Benchmark for orthorhombic BaF2 (Pnma)

Bulk modulus: measured: 51 GPa (PbCl2 type); 79 GPa (PbCl2 type) | calculated: the RPA on the bulk modulus (on r2SCAN's orbitals) 58.5 GPa; PET-OMAD-S (machine-learned potential) 55.66 GPa; r²SCAN 61 GPa; PBEsol 59.22 GPa; r2SCAN+rVV10 66 GPa
Density: measured: 5.409 g/cm³ (orthorhombic) | calculated: HSE06 5.34 g/cm³; PBEsol 5.559 g/cm³; r2SCAN+rVV10 5.54 g/cm³; r²SCAN 5.43 g/cm³; PBE 5.22 g/cm³; r2SCAN0 5.49 g/cm³; PBE0 5.36 g/cm³